Simulation summary

At the SevenNet-0 (machine-learned potential) level, the neutral silicon vacancy (V_{Si}) in FeSi-type RuSi in P213, #198 (32-atom cell, Si-rich) shows an energy of formation of 1.75 eV.